Simulation summary

m-zirconia, Vac_{O} defect, charge +1, spin 1/2, on the O site with 3 Zr at a mean 2.09 Å, about C1 symmetry, nucleus: Zr with 6 O at 2.04 to 2.26 Å, 3.47 Å from the atom with the most spin by HSE06 (remark: hardly checked against measurements for such a metal; much of the isotropic part may be the PAW potential's error; the isotropic part is numerically unsure by about 3 MHz; the orbital term is left out, and may be large; the isotropic part lacks core polarization) => principal ⁹¹Zr hyperfine value (smallest in size) -12.7 MHz, principal ⁹¹Zr hyperfine value (middle in size) -18.8 MHz, principal ⁹¹Zr hyperfine value (largest in size) -46.7 MHz